Simulation summary

1. cooperite (platinum(II) sulfide): r2SCAN+rVV10 calculated largest spacing between adjacent energy levels near the Fermi level 0.787 eV, calculated gap between the highest occupied and lowest unoccupied levels 0.787 eV [measured: optical gap 0.8 eV (tetragonal, B17, polycrystal)]